Simulation summary

[RPBE//r²SCAN+rVV10] β-Si3N4(0001) with 6.0 NH2 and 6.0 NH per nm², etch step (*N)2(*NH)Ti(NH2) + HF(g) + H2O(g) → (*N)2(*NH)TiF + H2O(g) + NH3(g) (HF replacing NH2, with H2O as the proton's relay; Ti in place of the reacting Si atom), 1.50 nm² cell (remark: not checked against measurements): E_coads (both molecules before reaction, negative when bound) = -0.73 eV, reaction energy from separated reactants to separated products = -1.47 eV, final-state energy relative to the separated reactants (products still adsorbed) = -1.68 eV, E(both gaseous products desorbed) − E(both adsorbed) = 0.20 eV
[ωB97M-V//r²SCAN+rVV10] hydroxylated (101) surface of α-cristobalite SiO2, 4.9 OH nm⁻², all single silanols, reaction O-Si(nPr)Cl2* + H2O + H2O → O-Si(nPr)Cl(OH)* + HCl + H2O (co-reactant's ligand exchange; following O-H* + Si(nPr)Cl3 → O-Si(nPr)Cl2* + HCl; the grafted Si is bonded to one O of the surface), 1.63 nm² cell (remark: not checked against measurements): pre-reaction co-adsorption energy of both molecules, negative for binding = -1.12 eV, reaction energy from separated reactants to separated products = -0.22 eV, ΔE_rxn from the separated reactants to the separated products, at the most favourable site found = -0.36 eV, reaction energy excluding product desorption (separated reactants to adsorbed products) = -0.98 eV, E(both gaseous products desorbed) − E(both adsorbed) = 0.75 eV
[HSE06-D3(BJ)//r²SCAN+rVV10 with a CCSD(T) cluster correction] OH/H-terminated Si0.5Ge0.5(100) (OH on Si and H on Ge in each dimer, alternating sides of the row), etch step (*Ge)2(*GeH)Si(OH) + HF(g) + HF(g) → (*Ge)2(*GeH)SiF + HF(g) + H2O(g) (HF replacing OH, with a second HF as the proton's relay), at the Si that starts bonded to O at 1.66, Ge at 2.39, Ge at 2.39 and Ge at 2.46 Å, whose 1.66 Å bond breaks, 1.22 nm² cell (remark: not checked against measurements; one random arrangement of the alloy): E_coads (both molecules before reaction, negative when bound) = -1.00 eV, reaction energy from separated reactants to separated products = -0.35 eV, final-state energy relative to the separated reactants (products still adsorbed) = -1.15 eV, E(both gaseous products desorbed) − E(both adsorbed) = 0.81 eV
[r²SCAN+rVV10] Si(111) with a full layer of H, one on each top Si atom, etch step (*Si)Ge(OH)3 + HF(g) + H2O(g) → *SiH + GeF(OH)3(g) + H2O(g) (HF breaking the last Ge-Si back bond, with H2O as the proton's relay), 1.15 nm² cell (remark: not checked against measurements): E_coads of both molecules before reaction (negative if bound) = -1.20 eV, reaction energy from the separated reactants to the separated products = -0.07 eV, E(adsorbed products) − E(separated reactants) = -0.84 eV, E_des,total (both gaseous products) = 0.77 eV